Computed values

HSE run on HfGe2 [P3_212] finished: DOS within ~0.4 eV of E_F = 0.293 states/eV per atom
HSEsol run on Pt5Ni3Si8 [Pm] finished: DOS within ~0.4 eV of E_F = 0.195 states/eV per atom
HISS+SOC run on CuAgRhI6 [R3] finished: DOS within ~0.4 eV of E_F = 0.592 states/eV per atom
r²SCAN run on Hf2ZrScAl6 [C2] finished: DOS within ~0.4 eV of E_F = 0.577 states/eV per atom, energy relative to the composition-weighted average of HfZrAl3 and HfScAl3 in their C2 forms = 6.693 meV/atom